DFT results

Compound; Space group; System; Theory; Remark; Result
HgGaCl4; P-1; -; r2SCAN+D3(BJ); -; "cell length a 6.382 Å; cell parameter along the b axis 6.433 Å; lattice parameter c 9.307 Å; mass density 4.220 g/cm^3; average distance from each atom to its closest neighbor 2.240 Å"
MgCdZnS3; P1; -; GGA-PBEsol; -; "mass density 3.748 g/cm^3; average distance from each atom to its closest neighbor 2.376 Å; cell length a 6.846 Å; cell parameter along the b axis 6.859 Å; lattice parameter c 6.874 Å; average S-site bond length (4 nearest neighbors) 2.430 Å"
rhombohedral Ga₅As₄Sb; R3m; -; GGA-PBEsol; -; E_form -0.25 eV atom⁻¹
NaLiZrSe3; C2/m; -1.6% biaxial strain in the (001) plane; GGA-PBEsol; -; calculated bandgap 0.82 eV
tetragonal SnGaCu; P4/nmm; -; optB86b-vdW; -; density of states N(E) averaged over approximately E_F ± 0.2 eV 0.376 states/eV per atom
cubic GaTi₆Si; Pm3̄; -; LDA; -; V/N 14.9 Å3/atom
orthorhombic sodium diselenide; Cmce; -; LDA; -; V/N 21.8 Å3/atom
tetragonal ZnAgLiBr₄; I4̄; -; GGA-PBEsol; doubtful; directionally averaged hole effective mass (harmonic mean) 0.942 mₑ
monoclinic AlRhRu₂; P2/m; -; GGA-PBEsol; -; bulk modulus K 265 GPa
trigonal ZnPdSb₂; P3̄m1; -; PBEsol+DMFT; -; "largest persistent d-electron local moment in the paramagnet 0.023 μB; highest instantaneous on-site magnetic moment of the d electrons 0.718 μB; QP mass enhancement 1.007"
Hf4N2AsTe; P-6m2; -; r²SCAN; -; E_form -1.25 eV atom⁻¹
L10 PtCo; P4/mmm; +1% strain applied along the [001] axis; MEAM (force field); -; lowest q = 0 optical phonon frequency ν_opt (minus sign if imaginary) 173.8 cm⁻¹